{"formula": "gas-phase reaction BH2F → BF + H2", "xc": "optB88-vdW//PBE0-D3(BJ)", "remark": "the same calculation in ωB97M-V missed its lab check on main-group barriers", "activation enthalpy of an individual reaction step at 298 K [kJ/mol]": 369.3}
{"formula": "the gas-phase reaction IrCl(PF3)2 + NH3 → Ir(NH2)(PF3)2 + HCl", "xc": "ωB97M(2)//PBE0-D3(BJ)", "remark": "not checked against measurements; the saddle lies below the separated products; the barrier from the reactants' complex may be much higher", "apparent enthalpy barrier of the single step at 298 K, relative to infinitely separated reactants [kJ/mol]": 52.5}
{"formula": "gas-phase reaction Ta(OEt)5 + H2S → Ta(OEt)4(SH) + EtOH", "xc": "PBE0-D3(BJ)", "remark": "not checked against measurements; the saddle lies below the separated products; the barrier from the reactants' complex may be much higher", "apparent enthalpy barrier of the single step at 298 K, relative to infinitely separated reactants [kJ/mol]": 2.0, "S(TS) − ΣS(separated reactants) at 298 K and 1 bar, one step [J/(mol K)]": -165}
{"formula": "gas-phase reaction SiMe3(NHSiMe3) + HF → SiMe3F + SiMe3(NH2)", "xc": "ωB97M(2)//PBE0-D3(BJ)", "remark": "not checked against measurements; the barrier from the reactants' complex may be much higher", "apparent enthalpy barrier of the single step at 298 K, relative to infinitely separated reactants [kJ/mol]": 46.4}
{"formula": "gas-phase oxidative addition Ir(C2H4)Cp + NH3 → IrH(C2H4)(NH2)Cp", "xc": "r2SCAN-D4//ωB97X-D3(BJ)", "remark": "the same calculation in ωB97M-V missed its lab check on activation energies", "enthalpic barrier at 298 K from infinitely separated reactants along the singlet reaction path [kJ/mol]": -21.2}
{"formula": "gas-phase protolysis Ru(EtCp)2 + HCOOH → Ru(EtCp)(HCOO) + EtCpH", "case": "EtCpH: 1-ethylcyclopentadiene", "xc": "PW6B95-D3(BJ)//ωB97X-D3(BJ)", "remark": "the same calculation in ωB97M-V missed its lab check on activation energies; the saddle lies below the separated products", "enthalpic barrier at 298 K from infinitely separated reactants along the singlet reaction path [kJ/mol]": 164.9}
{"formula": "gas-phase reaction S(NEt2)2 → SH(NEt2) + EtN=CHMe", "xc": "PBE0-D3(BJ)", "remark": "not checked against measurements", "single-step barrier height in enthalpy at 298 K [kJ/mol]": 201.1, "single-step entropy of the transition state relative to the reactants at 298 K and 1 bar [J/(mol K)]": -2}
{"formula": "gas-phase reaction GaMe3 + HF → GaMe2F + CH4", "xc": "CCSD(T)//PBE0-D3(BJ)", "remark": "not checked against measurements; the barrier from the reactants' complex may be much higher", "apparent enthalpy barrier of the single step at 298 K, relative to infinitely separated reactants [kJ/mol]": 21.8}
{"formula": "gas-phase reaction GaI3 + H2S → GaI2(SH) + HI", "xc": "ωB97M-V//PBE0-D3(BJ)", "remark": "not checked against measurements; the barrier from the reactants' complex may be much higher", "apparent enthalpy barrier of the single step at 298 K, relative to infinitely separated reactants [kJ/mol]": 38.6, "one-step free-energy barrier at T = 298 K and p = 1 bar, measured from the isolated reactants [kJ/mol]": 81, "one-step free-energy barrier at T = 500 K and p = 1 bar, measured from the isolated reactants [kJ/mol]": 111, "one-step free-energy barrier at T = 700 K and p = 1 bar, measured from the isolated reactants [kJ/mol]": 141}
{"formula": "the gas-phase reaction MoOF4 + Si(OH)2(OSiH3)2 → Mo(OSi(OH)(OSiH3)2)(OH)F4", "case": "second reactant: a molecular model of a geminal silanol; surface modeled: silica", "xc": "r2SCAN-D4//ωB97X-D3(BJ)", "remark": "not checked against measurements", "enthalpic barrier at 298 K from infinitely separated reactants along the singlet reaction path [kJ/mol]": 58.0}
{"formula": "gas-phase oxidative addition Ru(chd)(CO)2 + CH4 → RuH(CH3)(chd)(CO)2", "case": "chd: 1,3-cyclohexadiene", "xc": "PW6B95-D3(BJ)//ωB97X-D3(BJ)", "remark": "the same calculation in ωB97M-V missed its lab check on activation energies", "enthalpic barrier at 298 K from infinitely separated reactants along the singlet reaction path [kJ/mol]": 74.8}
{"formula": "gas-phase reaction Al(EtCp)(CH3)2 → Al(CH3)3 + cyclo[C(CH2)CHCHCHCH]", "xc": "CCSD(T)//PBE0-D3(BJ)", "remark": "the same calculation in ωB97M-V missed its lab check on main-group barriers; a bond opens before this saddle, over an unknown barrier", "activation enthalpy of an individual reaction step at 298 K [kJ/mol]": 192.9}
{"formula": "gas-phase reaction MoOCl4 + C6H5OH → Mo(OC6H5)(OH)Cl4", "case": "second reactant: a molecular model of a phenolic hydroxyl; surface modeled: an oxidised carbon mask, or a resist", "xc": "r2SCAN-D4//ωB97X-D3(BJ)", "remark": "not checked against measurements", "enthalpic barrier at 298 K from infinitely separated reactants along the singlet reaction path [kJ/mol]": 70.4}
{"formula": "gas-phase reaction RuF6 + NH3 → RuF5(NH2) + HF", "xc": "ωB97M-V//PBE0-D3(BJ)", "remark": "not checked against measurements; the functionals disagree widely; spin-contaminated; the reactants first form a complex; the barrier from the reactants' complex may be much higher", "apparent enthalpy barrier of the single step at 298 K, relative to infinitely separated reactants [kJ/mol]": -34.3, "one-step free-energy barrier at T = 298 K and p = 1 bar, measured from the isolated reactants [kJ/mol]": 1, "one-step free-energy barrier at T = 500 K and p = 1 bar, measured from the isolated reactants [kJ/mol]": 25, "one-step free-energy barrier at T = 700 K and p = 1 bar, measured from the isolated reactants [kJ/mol]": 49}
{"formula": "gas-phase reaction Hf(CH3)2Cp2 + HOSiH2OSiH2OH → Hf(OSiH2OSiH2OH)(CH3)Cp2 + CH4", "case": "second reactant: a molecular model of a pair of neighbouring silanols; surface modeled: silica", "xc": "r2SCAN-D4//ωB97X-D3(BJ)", "remark": "not checked against measurements; a proton relay through the neighboring OH wasn't searched, and can be far lower", "enthalpic barrier at 298 K from infinitely separated reactants along the singlet reaction path [kJ/mol]": -7.0}
{"formula": "O-transfer channel of the gas-phase Co(CO)3 + N2O reaction leading to CoO(CO)3 + N2", "xc": "PW6B95-D3(BJ)//ωB97X-D3(BJ)", "remark": "the same calculation in ωB97M-V missed its lab check on activation energies; a lower saddle may exist", "enthalpy of activation at 298 K relative to the separated reactants on the quartet path [kJ/mol]": 128.8}
{"formula": "the gas-phase reaction SiH3OC(CF3)(CHC(CF3)(O)) → SiHOC(CF3)(CHC(CF3)(O)) + H2", "xc": "ωB97M-V", "remark": "this method missed its lab check on main-group barriers", "activation enthalpy of an individual reaction step at 298 K [kJ/mol]": 259.5, "entropy change on activation at 298 K and 1 bar, one step [J/(mol K)]": 0}
{"formula": "gas-phase conversion of MoOCl3 to MoO(SiCl3)Cl2 via silylation by SiHCl3 with release of HCl", "xc": "ωB97M-V//ωB97X-D3(BJ)", "remark": "not checked against measurements", "activation enthalpy at 298 K relative to the separated reactants on the doublet surface [kJ/mol]": 124.4}
{"formula": "gas-phase abstraction Ru(CH2CHCHCH2)(PhEt) + Cl → Ru(cyclo[C(CH2CH2)CHCHCHCHCH])(CH2CHCHCH2) + HCl", "case": "PhEt: ethylbenzene", "xc": "PW6B95-D3(BJ)//ωB97X-D3(BJ)", "remark": "the same calculation in ωB97M-V missed its lab check on activation energies; the saddle lies below the separated products", "activation enthalpy at 298 K relative to the separated reactants on the doublet surface [kJ/mol]": -26.0}
{"formula": "gas-phase reaction ZnH(OEt) → ZnH2 + MeCHO", "xc": "PBE0-D3(BJ)", "remark": "not checked against measurements", "single-step barrier height in enthalpy at 298 K [kJ/mol]": 135.5, "single-step entropy of the transition state relative to the reactants at 298 K and 1 bar [J/(mol K)]": -8}
{"formula": "gas-phase reaction SeH(NEtMe) → SeH(NHMe) + C2H4", "xc": "PBE0-D3(BJ)", "remark": "not checked against measurements", "single-step barrier height in enthalpy at 298 K [kJ/mol]": 258.5, "single-step entropy of the transition state relative to the reactants at 298 K and 1 bar [J/(mol K)]": 1}
{"formula": "the gas-phase protolysis Ti(N(CH3)2)4 + CH3OH → Ti(N(CH3)2)3(CH3O) + HN(CH3)2", "xc": "PBE0-D3(BJ)//ωB97X-D3(BJ)", "remark": "the same calculation in ωB97M-V missed its lab check on activation energies", "enthalpic barrier at 298 K from infinitely separated reactants along the singlet reaction path [kJ/mol]": -9.6}
{"formula": "gas-phase reaction GeH3(vinyl) → GeH4 + C2H2", "xc": "CCSD(T)//PBE0-D3(BJ)", "remark": "not checked against measurements", "single-step barrier height in enthalpy at 298 K [kJ/mol]": 390.6}
{"formula": "gas-phase addition of SiH4 to WO2Cl2 to form WO(SiH3)(OH)Cl2", "xc": "ωB97M-V//ωB97X-D3(BJ)", "remark": "not checked against measurements", "enthalpic barrier at 298 K from infinitely separated reactants along the singlet reaction path [kJ/mol]": 164.2}
{"formula": "the gas-phase reaction Ru(EtCp)(dmpd) + Si(OH)4 → Ru(OSi(OH)3)(EtCp) + Hdmpd", "case": "second reactant: a molecular model of a silanol, in a model with no Si-H; surface modeled: silica; Hdmpd: 2,4-dimethyl-1,3-pentadiene, dmpd: 2,4-dimethylpentadienyl", "xc": "PW6B95-D3(BJ)//ωB97X-D3(BJ)", "remark": "not checked against measurements; the saddle lies below the separated products; part of the path wasn't followed, so the barrier may be higher", "enthalpic barrier at 298 K from infinitely separated reactants along the singlet reaction path [kJ/mol]": 65.4}
{"formula": "RhCl(CO) + H2 → RhH2Cl(CO) (gas phase, oxidative addition)", "xc": "r2SCAN-D4//ωB97X-D3(BJ)", "remark": "the same calculation in ωB97M-V missed its lab check on activation energies; spin-contaminated", "enthalpic barrier at 298 K from infinitely separated reactants along the singlet reaction path [kJ/mol]": 25.1}
{"formula": "gas-phase reaction TiCl3(OEt) → TiHCl3 + MeCHO", "xc": "PBE0-D3(BJ)", "remark": "not checked against measurements; the saddle lies below the separated products", "single-step barrier height in enthalpy at 298 K [kJ/mol]": 231.9, "single-step entropy of the transition state relative to the reactants at 298 K and 1 bar [J/(mol K)]": -4}
{"formula": "gas-phase silylation Cu(P(CH3)3)(acac) + SiH4 → Cu(P(CH3)3)(SiH3) + Hacac", "case": "Hacac: acetylacetone (enol), acac: acetylacetonate", "xc": "r2SCAN-D4//ωB97X-D3(BJ)", "remark": "not checked against measurements; the saddle lies below the separated products", "enthalpic barrier at 298 K from infinitely separated reactants along the singlet reaction path [kJ/mol]": 89.7}
{"formula": "the gas-phase reaction Zr(NHiPr)(NMe2)3 → Zr(NH2)(NMe2)3 + propene", "xc": "PBE0-D3(BJ)", "remark": "not checked against measurements", "single-step barrier height in enthalpy at 298 K [kJ/mol]": 271.5, "single-step entropy of the transition state relative to the reactants at 298 K and 1 bar [J/(mol K)]": -8}
{"formula": "gas-phase conversion of Sn(CH3)4 to Sn(SiH3)(CH3)3 via silylation by SiH4 with release of CH4", "xc": "CCSD(T)//ωB97X-D3(BJ)", "remark": "not checked against measurements; its basis overbinds saddles with such heavy atoms, so the barrier is probably too low", "enthalpic barrier at 298 K from infinitely separated reactants along the singlet reaction path [kJ/mol]": 278.2}
{"formula": "gas-phase reaction B(NHMe)3 → BH(NHMe)2 + HN=CH2", "xc": "CCSD(T)//PBE0-D3(BJ)", "remark": "not checked against measurements", "single-step barrier height in enthalpy at 298 K [kJ/mol]": 317.2}
{"formula": "gas-phase abstraction Ru(EtCp)2 + OH → Ru(cyclo[C(CH2CH2)CHCHCHCH])(EtCp) + H2O", "xc": "r2SCAN-D4//ωB97X-D3(BJ)", "remark": "the same calculation in ωB97M-V missed its lab check on activation energies", "activation enthalpy at 298 K relative to the separated reactants on the doublet surface [kJ/mol]": -33.7}